Calculated properties

formula, symmetry, experiment, method, result
Ba2ThN2, R-3m, -, r²SCAN+U, density 6.76 g/cm³; energy above competing phases 58 meV/atom; states at Fermi level 0.52 per eV per atom
chalcopyrite CuGaSe₂, -, band gap = 1.68 eV (bulk), DD-RSH-CAM with spin-orbit coupling, computed band gap 1.79 eV